Computed values

Task: estimate the GGA-PBE result for a two-dimensional crystal of PtHf2S5Se (+2% in-plane uniaxial strain perpendicular to the shortest lattice vector, other dimensions fixed).
Answer: mean nearest-neighbour distance 2.489 Å, thickness excluding van der Waals radii 3.133 Å, shortest Pt nearest-neighbour distance 2.423 Å and longest Pt–neighbour distance in the first coordination sphere 2.552 Å

Q: What does r²SCAN give for wurtzite MgO in P63mc?
A: The enthalpy of formation is -2.9 eV per atom.
In experiments on MgO (Fm-3m), the formation enthalpy is -601.7 kJ/mol, or -3.1181 eV/atom (298 K, coarse-crystalline).